## Ru1 Ti1 (Pm-3m), In solute, element-rich limits at μ_i = μ_i(pure element) or where a vacancy formation energy reaches zero, other compounds neglected
RPBE on r2SCAN geometries results
remark: the same calculation in r2SCAN missed its lab check; this route is in doubt
equilibrium activation energy Q for diffusion via Ru vacancies in the Ru-rich limit, measured from its lowest-energy site: 8.65 eV
equilibrium activation energy Q for diffusion via Ti vacancies in the Ru-rich limit, measured from its lowest-energy site: 4.39 eV
equilibrium activation energy Q for diffusion via Ru vacancies in the Ti-rich limit, measured from its lowest-energy site: 4.79 eV
equilibrium activation energy Q for diffusion via Ti vacancies in the Ti-rich limit, measured from its lowest-energy site: 6.46 eV